First-principles data

crystal; space group; functional; remark; formation energy [eV atom⁻¹]
BaN₃Cl; P2₁/m, monoclinic; PBEsol+D3; doubtful: it includes the strain energy of another functional's geometry; -1.2
Mo₂As₃; P2₁/m, monoclinic; hybrid DFT (HSE06); doubtful: it includes the strain energy of another functional's geometry; -0.3
La₂Ni₂Ag; P4/mbm, tetragonal; DFT (r2SCAN); -; -0.3
Y₃AuAl₃Si₂; P6̄2m, hexagonal; DFT-LDA; doubtful: it includes the strain energy of another functional's geometry; -0.8
NbMoCuAl₃; P6₃mc, hexagonal; DFT (r2SCAN); -; -0.4
Mo2Sb3; C2/m; r2SCAN-L; doubtful: it includes the strain energy of another functional's geometry; 0.0
Hf₃W₃C₄Si₂; P3m1, trigonal; DFT (r2SCAN); -; -0.4
CaTlSbCl₆; P312, trigonal; DFT (PBEsol); -; -1.4
BaLaPd₂P₂; P3̄m1, trigonal; DFT (PBEsol); -; -1.2
HgZn₂S₂Te; Imm2, orthorhombic; hybrid DFT (HSE06); -; -0.6
Sr3CaPd4Cu2Ge6; Cm; r2SCAN+D3(BJ); doubtful: it includes the strain energy of another functional's geometry; -0.6
GaAlSTeSe; P1, triclinic; DFT (PBEsol); -; -0.6
MgSnGe₂O₆; R3, rhombohedral; rVV10; -; -1.8
Hf6CO2; P-31m; vdW-DF2; -; -1.4
Ta₂V₂C₃; C2/m, monoclinic; r2SCAN+SOC; doubtful: it includes the strain energy of another functional's geometry; -0.7
YAuO₂; R3̄m, rhombohedral; hybrid DFT (HSE06); doubtful: it includes the strain energy of another functional's geometry; -2.3